BaGe7P12(10-11) slab [R-3], top layer a half layer of Ba, then Ge by r2SCAN meta-GGA → tensile surface stress averaged over directions 0.8 N/m
MgZn2N2 [P-3m1], lithium-on-zinc substitution (LiZn) by HSE06 hybrid DFT → transition level above valence band (0/-1) 0.01 eV, transition level below conduction band (0/-1) 1.44 eV
MgBeO2(1 0 0) slab [Pna2_1], top layer MgO, then Be by r2SCAN meta-GGA → filled surface states above valence top 0.23 eV, empty surface states below conduction bottom 0.88 eV, tensile surface stress averaged over directions -0.1 N/m
CuAlP2Se6 [R3], phosphorus vacancy (VP), site 3a at 0 0 0.78 by r²SCAN+rVV10 with HSE06 band edges → unpaired electrons (charge +1) 0.00, unpaired electrons (charge 0) 3, unpaired electrons (charge -1) 2, unpaired electrons (charge -2) 1, unpaired electrons (charge -3) 0.00
La2Co3 [P-3m1] by r²SCAN+rVV10 → net moment 1.27 μB/atom
In2Se3 [Cc], indium vacancy (VIn), site 4a at 0 0.08 0, in the growth that favours it most by r²SCAN+rVV10 with HSE06 band edges (remark: further charges may be stable) → formation energy with Fermi level in mid gap 1.44 eV
CaNiH3BP2O10(1 0 -1) slab [C2/c], top layer O (out of 3 O), then PO, H, 2 O (out of 3 O) and O by r²SCAN+U → filled surface states above valence top 1.21 eV, empty surface states below conduction bottom 0.52 eV, tensile surface stress averaged over directions 0.0 N/m
Nb2Be17(10-11) slab [R-3m], top layer Be, then 4 Be by r2SCAN meta-GGA → work function 4.71 eV